[rev-vdW-DF2//r²SCAN+rVV10] F-terminated bixbyite In2O3(111) (3.4 F nm⁻²), reaction In* + F* + CH3COOH(g) → In(CH3COO)* + HF(g) at a top In atom (originally bonded to 3 O and 3 F), 1.78 nm² cell (remark: not checked against measurements; a state may be metastable): reaction energy of the ligand's uptake = -0.07 eV
[rev-vdW-DF2//r²SCAN+rVV10] F-covered monoclinic ZrO2(-111), 18.0 F atoms/nm², reaction Zr(CF3COO)3* + F* + CF3COOH(g) → Zr(CF3COO)4* + HF(g) at a top Zr atom (originally bonded to 6 F; already out on the surface, 6.4 Å from its lattice site), in a rebuilt form of the surface, 1.33 nm² cell (remark: not checked against measurements; crowded by its periodic images; includes a rearrangement of the surface; the surface has many rebuilt forms, and lower ones may exist; the surface is metastable, as it has a lower form): reaction energy of the ligand's uptake = -0.29 eV
[rev-vdW-DF2//r²SCAN+rVV10] CuCl2(001), reaction Cu* + dmpe(g) → Cu(dmpe)* (dmpe = 1,2-bis(dimethylphosphino)ethane) at a top Cu atom (originally bonded to 4 Cl), 1.67 nm² cell (remark: not checked against measurements; a lower magnetic state may exist; a state may be metastable; its electronic state is in doubt): reaction energy of the ligand's uptake = -2.05 eV
[r²SCAN+rVV10] amorphous ZrF4, reaction Zr(NMe2)3* + F* + HNMe2(g) → Zr(NMe2)4* + HF(g) at a top Zr atom (originally bonded to 6 F), 1.39 nm² cell (remark: not checked against measurements; a state may be metastable; one site of one small amorphous model): reaction energy of the ligand's uptake = 2.29 eV
[HSE06-D3(BJ)//r²SCAN+rVV10] β-phase ZrF4(100) with a single added ZrF4 unit, reaction Zr(OCH3)2* + F* + Si(CH3)3(OCH3)(g) → Zr(OCH3)3* + SiF(CH3)3(g) at the added Zr atom (originally bonded to 6 F), 1.54 nm² cell (remark: not checked against measurements): reaction energy of the ligand's uptake = -0.50 eV
[rev-vdW-DF2//r²SCAN+rVV10] fluorinated wz-ZnO(10-10), 11.9 F nm⁻², reaction Zn(acnac)* + F* + Hacnac(g) → Zn(acnac)2* + HF(g) (acnac = 4-iminopent-2-en-2-olate) at a top Zn atom (originally bonded to 4 F and 1 O), 1.34 nm² cell (remark: not checked against measurements; the surface is metastable, as it has a lower form): reaction energy of the ligand's uptake = -0.66 eV
[r²SCAN+rVV10] amorphous HfOF2, reaction Hf(PMe3)* + PMe3(g) → Hf(PMe3)2* at a top Hf atom (originally bonded to 6 F), 1.39 nm² cell (remark: not checked against measurements; a state may be metastable; one site of one small amorphous model): reaction energy of the ligand's uptake = -1.22 eV
[rev-vdW-DF2//r²SCAN+rVV10] six-coordinated surface site of GaF3(01-12), reaction Ga(C2H5)2* + F* + Zn(C2H5)2(g) → Ga(C2H5)3* + ZnF(C2H5)(g) at a top Ga atom (originally bonded to 6 F), 2.01 nm² cell (remark: not checked against measurements; a state may be metastable): reaction energy of the ligand's uptake = -0.17 eV